According to r²SCAN, an O atom (neighbours Ga at 1.90 Å (which has 4 O), Ga at 1.90 Å (5 O), Zn at 2.03 Å (5 O), Zn at 2.23 Å (4 O); 3.82 Å from the defect) at an O vacancy holding two H (charge 0; as two H on metals; the missing O was bonded to 2 In and 2 Zn; nearest metals In at 1.9 Å, In at 2.2 Å, Zn at 2.3 Å, Zn at 2.3 Å and Ga at 3.4 Å) in low-density amorphous structure of InGaZnO4 at 5.24 grams per cubic centimetre (remark: not checked against measurements; a learned potential made the glass; with the core hole its sign may differ) has an initial-state oxygen 1s core-electron binding energy minus its mean value in the film without defects of 0.35 eV and an initial-state contribution to the O 1s binding energy shift, referenced to the same atom with no defect present of -0.35 eV.